DFT results

formula; space group; method; result
SrPuI4; C2/m; HSE06; calculated least direct gap 1.16 eV
PbGdAgTe3; P21/m; r²SCAN+rVV10; "electrons per atom (filled shells, Ag 4d) 9.9; band centre from the valence band top (filled shells, Ag 4d) -4.15 eV; electrons per atom (filled shells, Pb 6s) 2.0; band centre from the valence band top (filled shells, Pb 6s) -7.75 eV; electrons per atom (filled shells, Pb 6p) 1.7; electrons per atom (filled shells, Gd 5d) 2.0"